## Co<sub>6</sub>Fe<sub>5</sub>Ge [Immm]
DFT-r2SCAN results
mean Fe Bader volume: 10.8 Å^3
mean Co Bader volume: 11.8 Å^3
mean Ge Bader volume: 13.8 Å^3

## NiPdZnAl [P4mm]
DFT-r2SCAN results
bulk modulus B<sub>0</sub>: 167 GPa